## Al(CH3)3 on I-precovered Mo(110) (5.3 I/nm²), 1.12 nm² cell
RPBE//rev-vdW-DF2 results
remark: the same calculation in rev-vdW-DF2 missed its lab check on clean surfaces; an adsorbed state may be short-lived; it binds differently on the clean surface
adsorption energy difference from the bare surface (positive if weaker): 0.74 eV

## Al(CH3)2Cl on Al3Ta(110) with Al termination and an Br precoverage of 7.2 per nm², 1.4 nm² cell
r2SCAN+rVV10//rev-vdW-DF2 results
remark: the same calculation in rev-vdW-DF2 missed its lab check on clean surfaces; the surface itself rearranges; the layer rearranges into a lower form than its reference; may include a further rebuilding of the surface; it binds differently on the clean surface
adsorption energy difference from the bare surface (positive if weaker): 1.08 eV

## SiH3Cl on NiSi2(111) with Si termination and an Ni precoverage of 15.6 per nm², 1.15 nm² cell
rev-vdW-DF2 results
remark: this method missed its lab check on clean surfaces; it binds differently on the clean surface
adsorption energy difference from the bare surface (positive if weaker): -1.51 eV

## CH3O(ads) on Ru(0001) precovered with cyclopentadienyl (Cp) groups at 1.3 per nm², 1.59 nm² cell
rev-vdW-DF2 results
remark: this method missed its lab check on clean surfaces; the clean surface's cell may differ in width
adsorption energy difference from the bare surface (positive if weaker): 0.08 eV

## IrCl(CO)3 adsorbed on Si-terminated IrSi(011) (axes b < a < c) precovered with 10.2 H per nm², 1.57 nm² cell
optB88-vdW//rev-vdW-DF2 results
remark: the same calculation in rev-vdW-DF2 missed its lab check on clean surfaces; the layer rearranges into a higher form than its reference, and a lower one may exist; an adsorbed state may be short-lived; it may split as it lands
adsorption energy difference from the bare surface (positive if weaker): 0.99 eV

## Cu(hfac)(vtms) adsorbed on Al-terminated θ-CuAl2(001) precovered with 13.7 H per nm², 1.83 nm² cell, hfac: hexafluoroacetylacetonate, vtms: vinyltrimethylsilane, SiC5H12
RPBE//rev-vdW-DF2 results
remark: the same calculation in rev-vdW-DF2 missed its lab check on clean surfaces; the surface itself rearranges; the layer rearranges into a higher form than its reference, and a lower one may exist; it may split as it lands; may include a further rebuilding of the surface; it binds differently on the clean surface
adsorption energy difference from the bare surface (positive if weaker): 1.14 eV

## SiH3SiH2SiH2 adsorbed on Co/Si-terminated CoSi(100) precovered with 1.9 (Cp) per nm², 1.56 nm² cell
rev-vdW-DF2 results
remark: this method missed its lab check on clean surfaces; an adsorbate has partly split; an adsorbed state may be short-lived; the clean surface was searched harder than the layer; the clean surface's cell may differ in width
adsorption energy difference from the bare surface (positive if weaker): 0.28 eV

## Si2H6 on Mo3Si(110) with Si termination and an F precoverage of 17.7 per nm², 1.35 nm² cell
rev-vdW-DF2 results
remark: this method missed its lab check on clean surfaces; the surface itself rearranges; it may split as it lands; an adsorbate has partly split; it binds differently on the clean surface
adsorption energy difference from the bare surface (positive if weaker): 1.44 eV